Calculated properties

Compound; System; Functional; Remark; Result
gaseous WF(NH2); name: amidofluorotungsten; PBE0-D3(BJ)//ωB97X-D3(BJ); "not checked against measurements; a ground state's spin is unsure; this method's vertical and adiabatic electronic energies are in an impossible order, so at least one is poor"; electron affinity (adiabatic) 0.88 eV
amorphous In-Zn-O with In:Zn = 5:1; "In atom (bonded to 6 O; 4.00 Å from the defect) at interstitial H (charge -1; as H on metal; nearest metals In at 1.8 Å, In at 2.2 Å, In at 2.8 Å, In at 3.0 Å and In at 3.3 Å)"; r²SCAN; "not checked against measurements; a learned potential made the glass; the structure isn't a minimum in HSE06; usually not the lowest form at this charge; without the cell's charged background, about 0.2 eV higher per unit of positive charge; with the core hole its sign may differ"; "initial-state contribution to the In 1s binding energy shift from the average over In atoms in the defect-free film -0.36 eV; initial-state ΔBE(In 1s) vs. the same atom without the defect -0.36 eV"